DFT results

compound	space group	experiment	functional	result
GaZnBr3	P21/c	-	r2SCAN	ρ 3.83 g/cm³; formation energy ΔEcp relative to the most competing phases 57 meV per atom; cohesive energy Ec 2.49 eV/atom
MgGe2Te2	P-3m1	-	r2SCAN+rVV10	ρ 5.05 g/cm³; formation energy ΔEcp relative to the most competing phases 73 meV per atom; cohesive energy Ec 3.36 eV/atom; total density of states (TDOS) at EF 0.12 per eV per atom
La2Zr4Al3C3	C2/m	-	r2SCAN	ρ 5.52 g/cm³; formation energy ΔEcp relative to the most competing phases 90 meV per atom; cohesive energy Ec 6.03 eV/atom; total density of states (TDOS) at EF 0.36 per eV per atom
n = 2 Ruddlesden–Popper phase Al2Pr2SrO7	-	-	r2SCAN+rVV10	ρ 6.30 g/cm³; formation energy ΔEcp relative to the most competing phases -3 meV per atom
Fe11O12	P-1	-	r2SCAN+U	ρ 5.63 g/cm³; formation energy ΔEcp relative to the most competing phases 40 meV per atom
MoB2O6	P2/m	-	r2SCAN	ρ 2.75 g/cm³; cohesive energy Ec 6.16 eV/atom
CrNb31Ge15B	Cm	-	PBEsol	ρ 8.50 g/cm³; formation energy ΔEcp relative to the most competing phases 35 meV per atom; total density of states (TDOS) at EF 0.44 per eV per atom
NH4Tl3Ge4Cl12	P1	-	r2SCAN+rVV10	ρ 3.88 g/cm³; formation energy ΔEcp relative to the most competing phases 15 meV per atom; cohesive energy Ec 3.19 eV/atom
Mn3AlC	Pnma	-	r2SCAN	ρ 5.77 g/cm³; formation energy ΔEcp relative to the most competing phases 27 meV per atom; cohesive energy Ec 4.34 eV/atom; total density of states (TDOS) at EF 0.34 per eV per atom
Ni4YGe	P-6m2	-	r2SCAN	ρ 7.90 g/cm³; formation energy ΔEcp relative to the most competing phases 41 meV per atom; cohesive energy Ec 4.87 eV/atom; total density of states (TDOS) at EF 0.50 per eV per atom
HgCu2SiSe2S2	C2	-	r2SCAN+rVV10	ρ 5.85 g/cm³; formation energy ΔEcp relative to the most competing phases 21 meV per atom; cohesive energy Ec 3.59 eV/atom
KMoS2	P2/m	-	r2SCAN	ρ 2.62 g/cm³; formation energy ΔEcp relative to the most competing phases 241 meV per atom; cohesive energy Ec 3.95 eV/atom
IrCoSi	Pnma	-	r2SCAN	ρ 12.85 g/cm³; formation energy ΔEcp relative to the most competing phases 60 meV per atom; cohesive energy Ec 5.93 eV/atom; total density of states (TDOS) at EF 0.58 per eV per atom
lutetium niobate	C2/m	-	r2SCAN	ρ 6.18 g/cm³; formation energy ΔEcp relative to the most competing phases 91 meV per atom; cohesive energy Ec 6.99 eV/atom
BiIn2O5	C2/c	-	r2SCAN	ρ 7.62 g/cm³; formation energy ΔEcp relative to the most competing phases 107 meV per atom; cohesive energy Ec 4.13 eV/atom; total density of states (TDOS) at EF 0.31 per eV per atom
PdAg7F4	P2/m	-	r2SCAN	ρ 8.86 g/cm³; formation energy ΔEcp relative to the most competing phases 24 meV per atom; cohesive energy Ec 3.10 eV/atom; total density of states (TDOS) at EF 0.11 per eV per atom
zirconium tungstate	P213	density 5.072 g/cm³	r2SCAN	ρ 4.99 g/cm³; formation energy ΔEcp relative to the most competing phases 47 meV per atom; cohesive energy Ec 6.69 eV/atom
Al4Zn4Ir10CsAs2	P4/mmm	-	r2SCAN	ρ 12.65 g/cm³; formation energy ΔEcp relative to the most competing phases 71 meV per atom; cohesive energy Ec 5.25 eV/atom; total density of states (TDOS) at EF 0.30 per eV per atom
V4Sn3O16	C2/m	-	r2SCAN	ρ 4.41 g/cm³; formation energy ΔEcp relative to the most competing phases 133 meV per atom; cohesive energy Ec 5.29 eV/atom
Ru2TiSi	Fm-3m	-	r2SCAN	ρ 8.72 g/cm³; formation energy ΔEcp relative to the most competing phases -141 meV per atom; cohesive energy Ec 6.45 eV/atom
Ni8Ba3CsGe2As6	P4/mmm	-	r2SCAN	ρ 6.40 g/cm³; formation energy ΔEcp relative to the most competing phases 39 meV per atom; cohesive energy Ec 4.06 eV/atom; total density of states (TDOS) at EF 0.65 per eV per atom
La6Ni2Bi	Immm	-	r2SCAN	ρ 7.01 g/cm³; formation energy ΔEcp relative to the most competing phases 89 meV per atom; cohesive energy Ec 4.28 eV/atom; total density of states (TDOS) at EF 0.98 per eV per atom
InTaRu2	Fm-3m	-	r2SCAN	ρ 13.04 g/cm³; formation energy ΔEcp relative to the most competing phases -83 meV per atom; cohesive energy Ec 6.17 eV/atom
SnGa2ZnLi4O8	P43212	-	r2SCAN+rVV10	ρ 5.37 g/cm³; formation energy ΔEcp relative to the most competing phases 30 meV per atom; cohesive energy Ec 4.63 eV/atom